Sb diffusion in bulk fcc Rh by PBEsol (remark: the same calculation in r2SCAN missed its lab check) => E$_{m}$ of the substitutional Sb–Rh vacancy pair 2.10 eV